First-principles data

Within revTPSS, Pt2PdNiSi4 in Pm, no. 6 is found to have a DOS near E_F (about ±0.2 eV) of 0.275 states/eV per atom.
LaRhAs in I4_1md, no. 109 (uniaxial strain ∥ [110]: -1.5%) was studied in PBEsol, where its DOS near E_F (about ±0.2 eV) equals 0.531 states/eV per atom, its E(ε) − E(0) equals 1.392 meV atom⁻¹ and its uniaxial stress σ (positive in tension) equals -1.374 GPa.